Computed values

According to RPBE on r2SCAN geometries, Si on Ni's site in amorphous Ni60Nb40 (mean over sites) (remark: not checked against measurements; a learned potential made the glass; only 2 sites gave a value; sites were chosen for an easy hop of the host's atom) has a solute–vacancy binding energy for an adjacent Ni vacancy (positive = attraction) of 0.02 eV and a ΔE‡ for the hop into a neighboring Ni vacancy of 0.18 eV.

At the r2SCAN level, Ga on Ni's site in amorphous Ni50Ta50 (mean over sites) (remark: not checked against measurements; a learned potential made the glass; only 2 sites gave a value; sites were chosen for an easy hop of the host's atom) shows a solute–vacancy binding energy for an adjacent Ni vacancy (positive = attraction) of -0.04 eV and a ΔE‡ for the hop into a neighboring Ni vacancy of 1.50 eV.

According to PBEsol on r2SCAN geometries, Ag on Ni's site in amorphous Ni55W45 (mean over sites) (remark: not checked against measurements; a learned potential made the glass; only 1 site gave a value; sites were chosen for an easy hop of the host's atom) has a solute–vacancy binding energy for an adjacent Ni vacancy (positive = attraction) of -0.26 eV.

At the r2SCAN level, Ta on Ni's site in amorphous Ni50Zr50 (mean over sites) (remark: not checked against measurements; a learned potential made the glass; only 1 site gave a value; sites were chosen for an easy hop of the host's atom) shows a solute–vacancy binding energy for an adjacent Ni vacancy (positive = attraction) of -0.06 eV and a ΔE‡ for the hop into a neighboring Ni vacancy of 0.32 eV.